Computed values

Ti2Rh2Au in P4/mbm was studied in DFT (r2SCAN), where its electronic density of states at the Fermi level N(E$_{F}$) equals 0.66 per eV per atom.
Within DFT (r2SCAN), tetragonal Ga$_{10}$RhLa$_{2}$ in I4/mmm, No. 139 is found to have an electronic density of states at the Fermi level N(E$_{F}$) of 0.29 per eV per atom.
tetragonal SnCu$_{2}$Te$_{4}$ in I$\bar{4}$2m, No. 121 was studied in r2SCAN+rVV10, where its electronic density of states at the Fermi level N(E$_{F}$) equals 0.55 per eV per atom.
Within DFT (r2SCAN), tetragonal AuAg$_{4}$O$_{4}$ in I4/m, No. 87 is found to have an electronic density of states at the Fermi level N(E$_{F}$) of 0.44 per eV per atom.
orthorhombic Fe$_{14}$CrV in Cmmm, No. 65 was studied in DFT (r2SCAN), where its electronic density of states at the Fermi level N(E$_{F}$) equals 0.45 per eV per atom.
tetragonal AlZnCu$_{2}$ in P4/mmm, No. 123 was studied in DFT (r2SCAN), where its electronic density of states at the Fermi level N(E$_{F}$) equals 0.19 per eV per atom.
Within r2SCAN+rVV10, In3Sn4Te8 in C2/m is found to have an electronic density of states at the Fermi level N(E$_{F}$) of 0.35 per eV per atom.
monoclinic ZrSc$_{2}$ in C2/c, No. 15 was studied in DFT (r2SCAN), where its electronic density of states at the Fermi level N(E$_{F}$) equals 1.10 per eV per atom.
hexagonal Al$_{3}$IrCa$_{3}$Si$_{2}$ in P$\bar{6}$2m, No. 189 was studied in DFT (r2SCAN), where its electronic density of states at the Fermi level N(E$_{F}$) equals 0.70 per eV per atom.
hexagonal Cu$_{6}$SrSb$_{4}$ in P$\bar{6}$, No. 174 was studied in DFT (r2SCAN), where its electronic density of states at the Fermi level N(E$_{F}$) equals 0.38 per eV per atom.
rhombohedral TiZr$_{3}$Sc$_{3}$N$_{8}$ in R$\bar{3}$m, No. 166 was studied in DFT (r2SCAN), where its electronic density of states at the Fermi level N(E$_{F}$) equals 0.12 per eV per atom.
Within DFT (r2SCAN), orthorhombic Mo$_{3}$ZrB$_{2}$C$_{2}$ in Amm2, No. 38 is found to have an electronic density of states at the Fermi level N(E$_{F}$) of 0.32 per eV per atom.